{"compound": "gaseous Ir(dmae)2", "system": "name: bis(2-dimethylaminoethoxo)iridium", "method": "G0W0@ωB97X-D3(BJ)//ωB97X-D3(BJ)", "remark": "not checked against measurements", "ionization energy of occupied level 19, counted from the highest, degenerate levels grouped [eV]": 14.4, "ionization energy of occupied level 20, counted from the highest, degenerate levels grouped [eV]": 14.5, "ionization energy of occupied level 21, counted from the highest, degenerate levels grouped [eV]": 14.9, "ionization energy of occupied level 22, counted from the highest, degenerate levels grouped [eV]": 15.9, "ionization energy of occupied level 23, counted from the highest, degenerate levels grouped [eV]": 16.6, "ionization energy of occupied level 24, counted from the highest, degenerate levels grouped [eV]": 19.2}
{"compound": "gaseous CoF2(NH2)", "system": "name: amidodifluorocobalt", "method": "G0W0@ωB97X-D3(BJ)//ωB97X-D3(BJ)", "remark": "not checked against measurements", "ionization energy of occupied level 19, counted from the highest, degenerate levels grouped [eV]": 17.2, "ionization energy of occupied level 20, counted from the highest, degenerate levels grouped [eV]": 17.5, "ionization energy of occupied level 21, counted from the highest, degenerate levels grouped [eV]": 17.8, "ionization energy of occupied level 22, counted from the highest, degenerate levels grouped [eV]": 18.1, "ionization energy of occupied level 23, counted from the highest, degenerate levels grouped [eV]": 27.3, "ionization energy of occupied level 24, counted from the highest, degenerate levels grouped [eV]": 28.2}
{"compound": "gaseous CoCp(NH3)", "system": "name: ammine(cyclopentadienyl)cobalt", "method": "G0W0@ωB97X-D3(BJ)//ωB97X-D3(BJ)", "remark": "not checked against measurements", "ionization energy of occupied level 19, counted from the highest, degenerate levels grouped [eV]": 29.4}
{"compound": "gaseous MoCl5(NHMe)", "system": "name: pentachloro(methylamido)molybdenum", "method": "G0W0@ωB97X-D3(BJ)//ωB97X-D3(BJ)", "remark": "not checked against measurements", "ionization energy of occupied level 19, counted from the highest, degenerate levels grouped [eV]": 25.1, "ionization energy of occupied level 20, counted from the highest, degenerate levels grouped [eV]": 28.6}
{"compound": "gaseous MoCp(CO)2(NO)", "system": "name: dicarbonyl(cyclopentadienyl)(nitrosyl)molybdenum", "method": "G0W0@ωB97X-D3(BJ)//ωB97X-D3(BJ)", "remark": "not checked against measurements", "ionization energy of occupied level 19, counted from the highest, degenerate levels grouped [eV]": 27.5, "ionization energy of occupied level 20, counted from the highest, degenerate levels grouped [eV]": 34.2, "ionization energy of occupied level 21, counted from the highest, degenerate levels grouped [eV]": 35.1}
{"compound": "gaseous NbCl5(py)", "system": "name: pentachloro(pyridine)niobium", "method": "G0W0@ωB97X-D3(BJ)//ωB97X-D3(BJ)", "remark": "not checked against measurements", "ionization energy of occupied level 19, counted from the highest, degenerate levels grouped [eV]": 18.8, "ionization energy of occupied level 20, counted from the highest, degenerate levels grouped [eV]": 21.5, "ionization energy of occupied level 21, counted from the highest, degenerate levels grouped [eV]": 24.2, "ionization energy of occupied level 22, counted from the highest, degenerate levels grouped [eV]": 24.2, "ionization energy of occupied level 23, counted from the highest, degenerate levels grouped [eV]": 24.8, "ionization energy of occupied level 24, counted from the highest, degenerate levels grouped [eV]": 25.1}
{"compound": "gaseous ZrF(NMe2)", "system": "name: (dimethylamido)fluorozirconium", "method": "G0W0@ωB97X-D3(BJ)//ωB97X-D3(BJ)", "remark": "not checked against measurements; a ground state's spin is unsure", "ionization energy of occupied level 19, counted from the highest, degenerate levels grouped [eV]": 37.8}
{"compound": "gaseous HfCl3(NEtMe)", "system": "name: trichloro(ethylmethylamido)hafnium", "method": "G0W0@ωB97X-D3(BJ)//ωB97X-D3(BJ)", "remark": "not checked against measurements", "ionization energy of occupied level 19, counted from the highest, degenerate levels grouped [eV]": 24.5, "ionization energy of occupied level 20, counted from the highest, degenerate levels grouped [eV]": 28.0}
{"compound": "gaseous As(NMe2)2", "system": "name: bis(dimethylamido)arsenic", "method": "G0W0@ωB97X-D3(BJ)//ωB97X-D3(BJ)", "remark": "not checked against measurements", "ionization energy of occupied level 19, counted from the highest, degenerate levels grouped [eV]": 22.9, "ionization energy of occupied level 20, counted from the highest, degenerate levels grouped [eV]": 27.5, "ionization energy of occupied level 21, counted from the highest, degenerate levels grouped [eV]": 28.0}
{"compound": "gaseous IrCp(CNMe)", "system": "name: (cyclopentadienyl)(methyl isocyanide)iridium", "method": "G0W0@ωB97X-D3(BJ)//ωB97X-D3(BJ)", "remark": "not checked against measurements; a ground state's spin is unsure", "ionization energy of occupied level 19, counted from the highest, degenerate levels grouped [eV]": 18.3, "ionization energy of occupied level 20, counted from the highest, degenerate levels grouped [eV]": 22.4, "ionization energy of occupied level 21, counted from the highest, degenerate levels grouped [eV]": 24.6, "ionization energy of occupied level 22, counted from the highest, degenerate levels grouped [eV]": 26.9, "ionization energy of occupied level 23, counted from the highest, degenerate levels grouped [eV]": 29.3}
{"compound": "gaseous InH(NEt2)", "system": "name: (diethylamido)hydridoindium", "method": "G0W0@ωB97X-D3(BJ)//ωB97X-D3(BJ)", "remark": "not checked against measurements", "ionization energy of occupied level 19, counted from the highest, degenerate levels grouped [eV]": 24.3, "ionization energy of occupied level 20, counted from the highest, degenerate levels grouped [eV]": 27.1}
{"compound": "gaseous Hguan", "system": "name: N,N'-diisopropyl-N'',N''-dimethylguanidine", "method": "G0W0@ωB97X-D3(BJ)//ωB97X-D3(BJ)", "ionization energy of occupied level 19, counted from the highest, degenerate levels grouped [eV]": 19.2, "ionization energy of occupied level 20, counted from the highest, degenerate levels grouped [eV]": 19.8}